AlGeTe in R-3m, #166; r2SCAN+rVV10; min. optical phonon freq. (Γ point): 45 1/cm; highest zone-centre vibrational frequency including the LO shift: 405 1/cm; highest principal value of the static permittivity tensor ε(0): 11.6
CsCd2I5 in P21/m, #11; r2SCAN+rVV10; min. optical phonon freq. (Γ point): -35 1/cm; highest zone-centre vibrational frequency including the LO shift: 207 1/cm